DFT results

the reaction Ru(EtCp)2(g) + AlH(CH3)2(g) → RuAl(s) + 14/3 CH3CCH(g) + 5/12 C2H4(g) + 7/6 CH4(g)
functional: optB88-vdW//rev-vdW-DF2
remark: this method missed its lab check, putting depositions too far uphill
ΔE_rxn (electronic): 6.20 eV
ΔG_rxn (200 °C, each gas at 1 bar): 2.45 eV
ΔG_rxn (300 °C, each gas at 1 bar): 1.73 eV
ΔG_rxn (400 °C, each gas at 1 bar): 1.02 eV